First-principles data

formula & symmetry & system & theory & remark & result \\
\hline
inverse spinel Mg2TiO4 & Imma & +3% biaxial strain in the (001) plane & rigid-ion Morse (force field) & - & mean atomic volume 11.2 A^3/atom \\
intermetallic U$_{2}$Ni$_{3}$Al & P6$_{3}$/mmc & - & r²SCAN & doubtful & B$_{0}$ 142 GPa \\
SrIr$_{2}$Si$_{2}$ (strontium iridium silicide) & I4/mmm & - & PET-OMAD-S (machine-learned potential) & - & B$_{0}$ 115 GPa \\
Sn$_{4}$SiGe$_{3}$ & Pmm2 & - & vdW-DF-cx & doubtful: it includes the strain energy of another functional's geometry & formation energy from the elements 0.09 eV per atom \\
Cd$_{8}$S$_{6}$TeSe & Pm & - & TASK & - & calculated min. direct gap 2.390 eV \\
TaNi7 & P-6m2 & - & HSE & doubtful: a missing or small moment may come from starting with too little spin, or none & B$_{0}$ 223 GPa \\
C2As2F12N2Te4 & P21/c & at 0.5 GPa & r²SCAN0 & - & calculated bandgap energy 2.96 eV \\
intermetallic CrAg$_{5}$ & Cmmm & up-up-down spin configuration & LDA & - & calculated bandgap energy 0.00 eV \\